Simulation summary

crystal & system & method & remark & largest harmonic vibrational wavenumber with only the defect atoms free to move [1/cm] & Bader charge q$_{Bader}$ of that N [e] \\
\hline
N occupying the oxygen site in a-InGaZnO$_4$ cooled from the melt at 3 K/ps & charge -1, as a nitride ion, with N bonded to In at 2.07 Å, In at 2.08 Å, In at 2.09 Å, Zn at 2.40 Å & r2SCAN meta-GGA & a learned potential made the glass & 670 & -1.50 \\